Calculated properties

Formula  Space group  Case  Method  Remark  Result
P21/c ZrO2 with 3.12% of the cations replaced by Ge and 3.12% by Sn  -  stress-free, Zr30GeSnO64 SQS supercell, one configuration  PBEsol  not checked against measurements  minimum pseudocubic lattice parameter 5.122 Å; intermediate pseudocubic lattice constant 5.179 Å; pseudocubic long-axis length 5.319 Å
SiGe (F-43m) with Mg on 1.56% of the Ge sites (3.7×10²⁰ cm⁻³)  -  ordered alloy, periodic array of neutral dopants, at the undoped r2SCAN lattice, no spin-orbit coupling  r²SCAN  not checked against measurements; its carriers are neither clearly free nor bound  spin magnetic moment per dopant atom 1.28 μB; Mg magnetic moment 0.04 μB; local magnetic moment on the neighbors of Mg 0.24 μB
interstitial-type Si defect near the boundary of a SiO2 layer on Si3N4  -  2.4 Å into the amorphous Si3N4 from interface 1, bonded to 2 N + 1 O + 1 Si at charge +2, bonded to 2 N + 1 Si at charge -2, Fermi level at the VBM of amorphous Si3N4, against Si  HSE06  one site in one model; the defect moves or rebonds away from this site; not checked against measurements  E_f (q = 0) 1.73 eV
polar orthorhombic (Pca21) Hf0.5Zr0.5O2 with Be on 3.12% of the cation sites and compensating vacancies on 1.56% of the O sites  -  clamped to the polar phase's (001) plane at 0% biaxial strain, in its own lowest orientation, one quasi-random Zr16Hf15BeO63 cell  r²SCAN+rVV10  -  mean Be charge state from Bader partitioning, positive for electron loss 1.76 e; mean Hf charge state from Bader partitioning, positive for electron loss 2.73 e; mean Zr charge state from Bader partitioning, positive for electron loss 2.69 e; mean O charge state from Bader partitioning, positive for electron loss -1.36 e
CH3OH* → CH2OH* + H* on Mo(110) already carrying 5.3 × 10¹⁴ Cl adatoms/cm²  -  surface cell area 1.12 nm²  optB88-vdW//rev-vdW-DF2  not checked against measurements; the layer rearranges into a higher form than its reference, and a lower one may exist  reaction energy with each species adsorbed separately 0.12 eV
surface reaction SiH3Cl(ads) → SiH2Cl(ads) + H(ads) on NiSi(111) (Ni/Si termination, Ni precoverage 7.8 nm⁻²)  -  surface cell area 1.16 nm²  harmonic transition-state theory on r²SCAN+rVV10//rev-vdW-DF2  the same calculation in rev-vdW-DF2 missed its lab check on clean surfaces' barriers; the saddle is mainly another motion than the bond's breaking  log10 of the reactive sticking probability at 300 °C 0.0
the reaction Al(CH3)2(Cp)* → Al(CH3)(Cp)* + CH3* on Al-terminated Ni2Al3(10-11)  -  -  RPBE//rev-vdW-DF2  an adsorbate's ring lies on the surface, and has nearly left its metal  activation energy from the adsorbed reactant 0.19 eV
Si(100)-(2×1), with one F on each dimer atom  -  etch step (*Si)2(*SiF)SiF → the surface without it + SiF2(g) (SiF2 leaving, with its neighbour's F; doped with P; P in place of a subsurface Si, two bonds from the site), 1.18 nm² cell  transition-state theory on r²SCAN+rVV10  this method missed its lab check on barriers; a state is metallic, and so sensitive to the k-mesh; for the first to leave a perfect terrace; for very heavy doping, and the dopant's effect is uncertain by about 0.1 eV; the products lie above the transition state; the saddle may be that of another motion  common logarithm of the barrier-crossing rate coefficient in s⁻¹ at 25 °C -49.8; common logarithm of the barrier-crossing rate coefficient in s⁻¹ at 250 °C -21.5; common logarithm of the barrier-crossing rate coefficient in s⁻¹ at 600 °C -6.4
gallium zinc oxide (amorphous, 1 Ga per 2 Zn)  -  O atom (bonded to 1 Ga and 3 Zn; 2.98 Å from the defect) at an O vacancy holding one H (charge +1; as H on metal; the missing O was bonded to 4 Zn; nearest metals Zn at 1.7 Å, Zn at 1.9 Å, Zn at 2.1 Å, Zn at 2.4 Å and Zn at 3.4 Å)  r²SCAN  not checked against measurements; a learned potential made the glass; without the cell's charged background, about 0.2 eV higher per unit of positive charge; with the core hole its sign may differ  initial-state contribution to the O 1s binding energy shift from the average over O atoms in the defect-free film 0.40 eV; O 1s binding energy shift without final-state effects, relative to the same atom in the absence of the defect -0.04 eV
cleavage of the Al–As bond by H3PO4 in water for the AlCl2(H2O)-AsH2 cluster model of AlAs  -  extra explicit waters: 3, etchant: 1 M, path: new group binds to the metal first  LC-ωPBE-D3(BJ)/SMD//B3LYP-D4  this method missed its lab check; includes the metal's uptake of water; the metal may hold too few waters  Gibbs energy change ΔG for forming the prereaction complex from the separated reactants at 25 °C -7.4 kJ/mol; Gibbs free energy of the first transition state (H transfer) relative to the separated reactants at 25 °C 5.3 kJ/mol; G_rel(INT1), separated-reactant reference, intact bond and no new group other than water on the metal, 25 °C -74.7 kJ/mol; relative free energy of TS2 at 25 °C (Al-O bond formation, separated reactants taken as zero) -25.1 kJ/mol; relative free energy of the bond-intact second intermediate bearing a new non-aqua ligand on the metal (25 °C, sum of isolated reactants set to zero) -96.5 kJ/mol; Gibbs energy ΔG of the Al–As bond-breaking transition state TS3 at 25 °C referenced to infinitely separated reactants -85.9 kJ/mol
a shorted capacitor of wurtzite Ga0.67Sc0.33N (0001) between Ru-ended RuAl(001) electrodes  -  8 cation planes thick, ordered alloy with zigzag chains of the rarer cation, CsCl-type RuAl strained to fit the film, single domain, planes counted from the interface that the polarization points away from  r²SCAN+rVV10  not checked against measurements; an interface reacted  average Bader charge of the cations in cation plane 1 1.66 e; average Bader charge of the cations in cation plane 2 1.70 e; average Bader charge of the cations in cation plane 3 1.70 e; average Bader charge of the cations in cation plane 4 1.70 e; average Bader charge of the cations in cation plane 5 1.70 e; average Bader charge of the cations in cation plane 6 1.69 e
planar-constrained hexagonal h-AlN with 8.33% of the cations replaced by Mg and 8.33% by Hf  -  in-plane lattice fixed to that of wurtzite (0001) at +3% biaxial strain, one Al40Mg4Hf4N48 special quasirandom structure  PBEsol  the same calculation in HSE06 missed its lab check  theoretical band-gap energy (counting any defect levels) 2.0 eV
TiN (titanium nitride)  Fm-3m, #225  shear plane (111), shear direction [1-10], remaining stresses zero  r²SCAN  -  d(Ti–N) of the most stretched bond at shear strain γ = 0% 2.116 Å; d(Ti–N) of the most stretched bond at shear strain γ = 1.4% 2.127 Å; d(Ti–N) of the most stretched bond at shear strain γ = 3.5% 2.144 Å; d(Ti–N) of the most stretched bond at shear strain γ = 7% 2.175 Å; d(Ti–N) of the most stretched bond at shear strain γ = 10.5% 2.209 Å; d(Ti–N) of the most stretched bond at shear strain γ = 14% 2.245 Å
the gas-phase insertion Ta(CH3)3Cl2 + SiCl2 → Ta(SiCl2CH3)(CH3)2Cl2  -  -  ωB97M-V on a saddle from the learned potential OrbMol-v2  not checked against measurements; DFT didn't confirm this saddle  electronic energy of the singlet transition state relative to the separated reactants -14.0 kJ/mol
single O2 molecule in an interstitial position in amorphous 1:1 In-Zn oxide  -  -  DD-PBE0  a learned potential made the glass; not checked against measurements, and a related check on crystals missed  standard deviation among sites neighboring voids of the 0/-2 charge-state transition level 0.20 eV; standard deviation among sites neighboring voids of the 0/-1 charge-state transition level 0.30 eV
the reaction SiCl* → Cl* + Si* on Si-terminated tetragonal WSi2(112) precovered with 14.5 Si per nm²  -  1.24 nm² cell  RPBE//rev-vdW-DF2  not checked against measurements; the surface itself rearranges; the layer rearranges into a lower form than its reference; the search may have missed a lower arrangement of the layer  reaction energy with each species adsorbed separately -0.16 eV
the reaction Nb(CH3O)5(g) + 2 SiCl4(g) + 3/2 H2(g) → NbSi2(s) + 5 HCHO(g) + 8 HCl(g)  -  -  optB88-vdW//rev-vdW-DF2  this method missed its lab check, putting depositions too far uphill  reaction energy (electronic) 14.19 eV; Gibbs reaction energy at 200 °C, all gases at 1 bar each 7.43 eV; Gibbs reaction energy at 300 °C, all gases at 1 bar each 6.23 eV; Gibbs reaction energy at 400 °C, all gases at 1 bar each 5.03 eV
bare MgO(100) surface  -  C atom (bonded to H and 2 C, and to Mg of the surface) of intact adsorbed hexafluoroacetylacetone (enol), adsorbate coverage of 0.71 per nm²  PBEsol ΔSCF on r²SCAN+rVV10 geometries  its lab check passed, but had no case like this; at best metastable, as a reacted form is lower; a bond of the surface opens  BE(C 1s) relative to E_vac of the surface prior to adsorption (single-line experimental calibration) 288.68 eV
HfZrO4  Pc  Sr on Hf's site next to interstitial H, polar orthorhombic phase, Hf and Zr in alternate (001) planes, charge 0, spin 1/2, about C1 symmetry, nucleus: O with 1 O at 2.08 Å, 1 Hf at 2.09 Å, 1 Zr at 2.10 Å and 1 Sr at 2.32 Å, with the most spin  PBEsol on HSE06 geometries  this charge is never the stable one  ¹⁷O A_iso -37.1 MHz; ¹⁷O anisotropic HFCC A_aniso (A∥ = A_iso + 2A_aniso) -78.7 MHz; e²qQ/h for ¹⁷O -7.56 MHz; atomic spin population (Voronoi partitioning) 0.500 electrons
amorphous InGaZnO4 generated with a cooling rate of 3 K/ps  -  In atom (bonded to 5 O; 2.63 Å from the defect) at interstitial H (charge -1; as a hydroxyl; nearest metals Ga at 2.3 Å, Zn at 2.4 Å, Zn at 2.5 Å, Zn at 2.6 Å and In at 2.6 Å)  HSE06 on r²SCAN geometries  such values missed their lab check, which had only other elements; a learned potential made the glass; it may ionize in a larger cell; metals trap two of the electrons, and in HSE06 such forms are almost never as stable as charge +1  indium-115 quadrupolar coupling C_Q -230 MHz
bare InP(110) surface  -  surface In atom (bonded to 3 P, and to C of the adsorbate; level with the adsorbate-free surface's top heavy atom) beside the adsorbed product of the step InMe3 → InMe2* + Me*, adsorbate coverage of 0.68 per nm²  r²SCAN on r²SCAN+rVV10 geometries  the product may have lower forms  ground-state Bader charge of In 1.02 e; atoms-in-molecules (AIM) charge on In with the core vacancy present and its charge counted 1.20 e
PtSSe on PtSe2 with the Se plane at the interface (Se-Pt-S upward), sliding from AbC AbC to AbC BcA stacking  -  bottom-up stacking notation, uppercase anions, strained into a commensurate 1×1 cell  HSE06-D3(BJ) on r²SCAN+rVV10 geometries  not checked against measurements  change in the potential step ΔV = V(vacuum above) − V(vacuum below) -7.5 mV; switchable 2D sheet polarization (half the size of the change in dipole per area normal to the plane) 0.033 pC/m
hydroxylated α-Al2O3(0001) surface with 15.3 bridging OH groups per nm²  -  C atom (in C7H11NZr; bonded to H, 2 C and Zr; one of 5 alike) of the adsorbed product of the step O-H* + O-Zr(C5H5)(NMe2)2* → (O)2Zr(C5H5)(NMe2)* + HNMe2 (earlier: ZrCp(NMe2)3 binds at O-H and loses NMe2 as HNMe2), adsorbate coverage of 0.73 per nm²  r²SCAN ΔSCF on r²SCAN+rVV10 geometries  its lab check passed, but had no case like this; the product may have lower forms  BE(C 1s) relative to E_vac of the surface prior to adsorption (single-line experimental calibration) 288.46 eV
cubic dysprosium oxide  -  Er at the Dy position (Er(Dy)), Wyckoff 8a site with 6 O neighbours, mean distance 2.28 Å, chemical potentials set to the elemental phases  rev-vdW-DF2 with HSE06 band edges  the guest's 4f shell is frozen; not checked against measurements  E_form (EF at midgap) -0.10 eV; most stable charge state with the Fermi level at midgap 0.00 e
beta-gallium oxide  -  Re at the Ga position (Re(Ga)), gallium site having 6 oxygen neighbours, mean distance 2.00 Å, excess of spin-up over spin-down worth 2 μB at charge +2 and 3 μB at charge +1  r²SCAN  from an extrapolated curve; such barriers missed their lab check, and real ones can be far lower  electron capture barrier Eb (classical, CCD, initial charge state q = +2) 0.25 eV
C at the Σ9 (114)[1-10] symmetric tilt boundary in face-centred cubic Ir  -  interstitial, 3.19 solute atoms/nm²  LAK + Landauer transport  the same calculation in r2SCAN missed its lab check on pure metals' clean boundaries; a lower structure may exist; may not be converged  excess specific resistance relative to the clean boundary 0.082 fΩ m²; area-normalized resistance 0.652 fΩ m²; mean electron reflectivity 56.8 %; Landauer G/A 0.8719 ×10¹⁵ S/m²
reaction SiH3Cl* → SiH2Cl* + H* on Si-terminated MnP-type RhSi(011) (axes b < a < c) precovered with 4.4 CH2CHCH2 per nm²  -  surface cell area 1.58 nm²  harmonic transition-state theory on RPBE//rev-vdW-DF2  the layer rearranges into a higher form than its reference, and a lower one may exist; DFT didn't follow the whole path  log₁₀(k_−1/s⁻¹), reverse step, per site with θ = 1 for each reacting adsorbate, T = 300 °C 1.3; log10 of the probability of reaction per impinging gas molecule at 300 °C, provided the layer does not block it -17.1
non-crystalline Ta2O5 carrying 4.7 OH per nm² of surface  -  C atom (in C7H12HfNO; bonded to 3 H and N; one of 2 alike) of the adsorbed product of the step O-Hf(C5H5)(NMe2)2* + H2O → O-Hf(C5H5)(NMe2)(OH)* + HNMe2 (earlier: HfCp(NMe2)3 binds at O-H and loses NMe2 as HNMe2), adsorbate coverage of 0.79 per nm²  PBEsol ΔSCF on r²SCAN+rVV10 geometries  not checked against measurements; one small patch, and a learned potential made the glass; the surface is metastable, as it has a lower form; the product may have lower forms  C 1s core-level shift relative to C bonded to 3 H and one N in gas-phase CpHf(NMe2)3 -0.57 eV
Ru at the Σ9 (221)[1-10] symmetric tilt boundary in face-centred cubic Rh  -  1.15 solutes per nm² of boundary  RPBE  the same calculation in r2SCAN missed its lab check  ΔE_seg of the lowest-energy segregation site vs. the most stable bulk Rh site (negative = favourable) -0.05 eV
gas-phase conversion of Ta(OH)2Br3 to Ta(OH)3Br2 via protonolysis by H2O with release of HBr  -  -  r²SCAN-D4//ωB97X-D3(BJ)  the same calculation in ωB97M-V missed its lab check on activation energies; a lower saddle may exist  singlet TS enthalpy at 298 K with respect to the isolated reactants (step 1 of 2) -14.3 kJ/mol
HfC (hafnium carbide)  Fm-3m, #225  under uniaxial tension along [110], all other stress components relaxed  r²SCAN  -  Hf-C bond length (most elongated bond of this type) under a tensile strain of 0% 2.320 Å; Hf-C bond length (most elongated bond of this type) under a tensile strain of 1% 2.329 Å; Hf-C bond length (most elongated bond of this type) under a tensile strain of 2.5% 2.343 Å; Hf-C bond length (most elongated bond of this type) under a tensile strain of 5% 2.368 Å; Hf-C bond length (most elongated bond of this type) under a tensile strain of 7.5% 2.395 Å; Hf-C bond length (most elongated bond of this type) under a tensile strain of 10% 2.422 Å
amorphous In-Ga-Zn oxide (In:Ga:Zn = 1:2:1)  -  O atom (bonded to 2 In and 1 Zn at 1.98 to 2.10 Å), defect-free, quenched sample 5  LAK on r²SCAN geometries  such values missed their lab check; a learned potential made the glass  ¹⁷O quadrupole coupling constant (C_Q) 5.18 MHz